Simulation summary

| Compound | Case | Functional | Remark | Bond distance R(Cl–Ge) [angstrom] | Interatomic distance of the Cl-Hf bond (adsorbate to substrate) [angstrom] | Vertical distance above the highest heavy atom of the adsorbate-free surface [angstrom] |
|---|---|---|---|---|---|---|
| clean m-HfO2(-111) | Cl atom (in Cl3Ge; bonded to Ge, and to Hf of the surface; one of 2 alike) of reacted GeCl4 (split into Cl3Ge (on Hf and O) and Cl (on Hf)), adsorbate coverage of 0.76 per nm² | r2SCAN+rVV10 | other products may be lower | 2.18 | 2.96 | 2.0 |